Simulation summary

r2SCAN+rVV10 gives Tl₃Nd₃NpS₈ in No. 166 (remark: 4f levels left out) a computed minimum vertical gap between the valence and conduction bands of 1.20 eV and a computed band gap with SOC of 1.06 eV.